Calculated properties

lithium hexafluorohafnate (space group P-31m) | DFT-r2SCAN | modulus of rigidity (Hill average) 42.54 GPa | VRH-averaged elastic modulus E 105.2 GPa | single-crystal elastic constant C11 110.7 GPa | single-crystal elastic constant C12 32.88 GPa | single-crystal elastic constant C13 47.16 GPa
Co3Ni (space group P-6m2), biaxial ε_∥ = -0.5%, (0001) plane | rSCAN | magnetization M 1.47 μ_B/atom
KRuO3 (space group P21/c), biaxial ε_∥ = +0.5%, (001) plane | r2SCAN+D3(BJ)-ATM | magnetization M 0.20 μ_B/atom
C10F4N4S4 (space group P21/c) | rVV10 | compression modulus 13 GPa